First-principles data

Formula; Symmetry; System; Functional; Remark; Result
(001) ScTiNi surface; Pnma, #62; d_slab = 11.0 Å; DFT (PBEsol); -; surface energy 1.95 J/m²
KNaCd2Sb2; P-3m1; Sr substituting for K, 1 in 4; hybrid DFT (HSE06); -; calculated E_gap (HOMO-LUMO) 0.000 eV
Yb2GdIn3; P-3m1; -; PET-OMat-S (machine-learned potential); -; formation energy -0.47 eV atom⁻¹
Hf2PbC (hafnium lead carbide); P63/mmc, #194; (11-20) surface, d_slab = 8.3 Å; HSE12s; doubtful: it includes the strain energy of another functional's geometry; surface energy 2.01 J/m²
LaYP2; R-3m, #166; -; DFT (r2SCAN); -; "lattice parameter a 4.156 Å; c-axis lattice parameter 20.36 Å; density 4.739 g/cm³; mean NN distance 2.913 Å; minimum atomic pair distance r_min 2.886 Å"
(010) BaCu2Al surface; Pmmn, #59; d_slab = 3.5 Å; DFT (r2SCAN); doubtful; DOS near EF (about ±0.2 eV) 0.718 states/eV per atom
Hf2PtGa2; C2/m, #12; zirconium dopant on a hafnium site (10-fold site), substitution level 1/12; optB88-vdW; -; DOS near EF (about ±0.4 eV) 0.607 states/eV per atom
In2GaAlS6; C2/c; (010) surface, 7.8 Å film; DFT (r2SCAN); -; surface energy 0.31 J/m²
(110) Ti6C5 surface; C2/m, #12; d_slab = 8.7 Å; DFT (r2SCAN); -; "mean NN distance 2.026 Å; extent of the slab's atomic coordinates along the surface normal 7.791 Å; minimum atomic pair distance r_min 1.953 Å"
TaW2Mo; Pmmm, #47; neutral tungsten vacancy defect (next to 4 Ta and 4 W), 32-site supercell, all Δμ = 0 relative to the elemental phases; LAK; doubtful: it includes the strain energy of another functional's geometry; energy of formation 3.76 eV
NiGaF6; R-3, #148; cadmium dopant on a gallium site, substitution level 1/4; optB88-vdW; -; "DOS near EF (about ±0.4 eV) 0.223 states/eV per atom; spin polarization around the Fermi energy 82.81 %; net spin magnetisation per cell 3 μ_B; maximum atom-resolved spin moment 0.759 μ_B"
Pb8S5Se3; P2/m, #10; bromine dopant on a selenium site (site 1 of 2), substitution level 1/6; r²SCAN+rVV10; doubtful: it includes the strain energy of another functional's geometry; energy of substitution 0.09 eV
(100) YB2C surface; Pbam, #55; d_slab = 13.4 Å; HSE12s; -; WF 3.00 eV
(110) MnCoCdSi surface; P4mm, #99; d_slab = 5.8 Å; DFT (PBEsol); -; WF 4.55 eV
NbMo2; Fd-3m, #227; -; hybrid DFT (HSE06); -; calculated band-gap energy 0.00 eV
HfNiAl5; P4/mmm, #123; -; DFT (PBEsol); -; DOS near EF (about ±0.4 eV) 0.394 states/eV per atom
YTi2Ga2; I4/mmm, #139; -; PET-OMat-S (machine-learned potential); -; "stiffness matrix element C44 54.87 GPa; Poisson's ratio from the Hill-averaged bulk and shear moduli 0.327"
Ta3WMo2; P4/mmm; (101) surface, 9.1 Å film; HISS; -; DOS near EF (about ±0.2 eV) 0.609 states/eV per atom
Hf3ZrCN2; R3m, #160; oxygen dopant on a nitrogen site (next to 6 Hf), substitution level 1/8; hybrid DFT (HSE06); -; DOS near EF (about ±0.4 eV) 0.376 states/eV per atom
(010) InGaSe3 surface; Cc, #9; d_slab = 6.0 Å; r²SCAN+D3(BJ)-ATM; -; E_vac − E_CBM 4.21 eV
(100) LaTiGe surface; P4/nmm, #129; d_slab = 10.3 Å; DFT (PBEsol); -; calculated band-gap energy 0.00 eV
RbBeF3; P212121, #19; -; DFT (r2SCAN); -; conduction-band effective mass 0.57 m₀
(110) Zr2NbCN2 surface; I4/mmm, #139; d_slab = 9.0 Å; DFT (r2SCAN); -; DOS near EF (about ±0.2 eV) 0.365 states/eV per atom
Hf2WIrO8; Cmmm, #65; neutral hafnium vacancy defect, cell size N_atoms = 24; hybrid DFT (HSE06); -; "calculated E_gap (HOMO-LUMO) 1.076 eV; net spin magnetisation per cell 2 μ_B; maximum atom-resolved spin moment 0.898 μ_B"